Within PBEsol, Hg2 S1 Te1 (space group No. 160) is found to have a mean density of states in a window of roughly ±0.2 eV centred on E_F of 0.088 states/eV per atom.

Within Stillinger-Weber (force field), S1 Se1 Zn2 (space group No. 8) is found to have an E_mix (ref. ZnSe and ZnS, both P63mc) of 10.62 meV atom⁻¹.

Ta2W2C3N (space group Fmm2) was studied in PBEsol, where its D_calc equals 15.21 g cm⁻³, its mean nearest-neighbour distance equals 2.195 angstrom, its unit-cell parameter a equals 5.691 angstrom, its unit cell dimension b equals 5.879 angstrom, its lattice parameter c equals 10.18 angstrom and its N–neighbour distance averaged over the 6 closest atoms equals 2.215 angstrom.

The (10-10) surface of hcp Pd (space group P63/mmc) (4.7 Å film) was studied in revPBE, where its mean density of states in a window of roughly ±0.2 eV centred on E_F equals 1.729 states/eV per atom.

Within optB88-vdW, Mo1 Se3 Ta1 Te1 (space group No. 156) (remark: doubtful) is found to have a mean density of states in a window of roughly ±0.4 eV centred on E_F of 0.427 states/eV per atom.

Within HSE06, the (001) surface of alpha-cristobalite SiO2 (space group P41212) (5.3 Å film) is found to have a valence band maximum below the vacuum level of 9.15 eV. Experimentally, SiO2 (amorphous) has an ionisation energy of 9.4 eV.

Within HSEsol, a freestanding sheet of Cl2 Co1 (space group No. 164) (layer count 3) is found to have a magnetic moment per atom of 1.00 μ_B/atom.

The (010) facet of Al1 N2 Sc1 (space group No. 59) (8.7 Å thick) was studied in LDA (remark: doubtful: it includes the strain energy of another functional's geometry), where its E_surf equals 1.35 J m-2.

Within LDA, Cr3Si-type Mo3Si is found to have a mean density of states in a window of roughly ±0.4 eV centred on E_F of 0.490 states/eV per atom.

The (001) facet of C49-TiSi2 (7.1 Å thick) was studied in PBE, where its E_vac − E_F equals 4.44 eV. Experiment gives TiSi2 (Fddd) a work function of 3.95 eV.

Al1 Ga1 Sb2 (space group No. 8) was studied in PBEsol, where its volume per atom equals 28.9 Å³/atom.

Pb2 S1 Se1 (space group No. 129) was studied in PBEsol, where its calculated HOMO-LUMO gap equals 0.157 eV.